First-principles data

Task: estimate the PBE0@PBE result for a sheet of 1T-HfSe2 (space group P-3m1) (2 layers).
Answer: valence band maximum below the vacuum level 6.36 eV

Task: estimate the PBEsol result for a 2D slab of HfSn₂S₂Se₄.
Answer: valence band maximum below the vacuum level 5.84 eV

Task: estimate the HSE06 result for the (010) facet of monoclinic Cr₂Ag₂SbS₆ (space group C2/m, No. 12) (film 10.7 angstroms in thickness).
Answer: valence band maximum below the vacuum level 5.26 eV

Q: What does LDA give for the (001) facet of monoclinic KAlS₂ (space group C2/c, No. 15) (film 10.1 angstroms in thickness)?
A: The valence band maximum below the vacuum level is 5.64 eV.

Q: What does N12-SX give for the (001) surface of Cs2MgCl4 (space group I4/mmm) (8.4 Å film)?
A: The valence band maximum below the vacuum level is 6.45 eV.

Q: What does HSE06 give for the (112̄0) facet of rhombohedral KPrS₂ (space group R3̄m, No. 166) (film 4.1 angstroms in thickness)?
A: The valence band maximum below the vacuum level is 5.44 eV.

Q: What does rVV10 give for a 2D slab of orthorhombic LaI₃ (space group Cmcm, No. 63) (layer count 1)?
A: The valence band maximum below the vacuum level is 6.08 eV.

Task: estimate the MS-B86bl result for the (110) facet of orthorhombic Sn₂OFBr (space group Cmme, No. 67) (film 10.3 angstroms in thickness).
Answer: valence band maximum below the vacuum level 5.21 eV

Task: estimate the PBEsol+D3 result for the (001) facet of tetragonal K₄InBr₅ (space group I4/m, No. 87) (film 9.8 angstroms in thickness).
Answer: valence band maximum below the vacuum level 5.13 eV

Task: estimate the r2SCAN result for the (010) surface of Sr2ZnPBi (space group P21/m) (8.9 Å film).
Answer: valence band maximum below the vacuum level 4.06 eV

Q: What does vdW-DF2 give for the (110) surface of Ag2PdSnF8 (space group P-1) (7.5 Å film)?
A: The valence band maximum below the vacuum level is 7.12 eV.

Q: What does r2SCAN give for the (110) surface of Ag2CdSiSe2Te2 (space group Fmm2) (9.1 Å film)?
A: The valence band maximum below the vacuum level is 5.42 eV.